Computed values

formula & space group & case & functional & result \\
\hline
beta-tin nitride & - & - & DFT-LDA & reciprocal of the direction-averaged inverse hole effective mass 3.299 mₑ \\
Hg3ZnSe4 & R3m & -1% biaxial strain in the (11-20) plane & HSE06 hybrid DFT & calculated lowest direct bandgap 0.205 eV; strain energy per atom 1.583 meV per atom; mean in-plane stress (negative in compression) -0.897 GPa \\
Na$_{2}$AlH$_{5}$ & P4/mmm & - & evGW0@PBEsol & calculated VBM–CBM gap 4.53 eV \\
MgB$_{2}$SiO$_{6}$ & R$\bar{3}$ & - & optB86b-vdW & calculated lowest direct bandgap 5.994 eV \\